Calculated properties

Within HSE, Sr2CaSbBr2Cl (space group P4/mmm) (remark: doubtful: it includes the strain energy of another functional's geometry) is found to have an enthalpy of mixing ΔH_mix from the P4/mmm end members Sr2CaSbBr3 and Sr2CaSbCl3 of 1.756 meV per atom.